First-principles data

compound	symmetry	system	functional	calculated HOMO-LUMO energy gap ΔE_HL [eV]
trititanium aluminide (Ti3Al)	P63/mmc, no. 194	-	vdW-DF3-opt2	0.000
ZnSb2	P43212, no. 96	aluminum atom occupying a zinc lattice site (Al_Zn), 1 out of 8	DFT-HSE06	0.000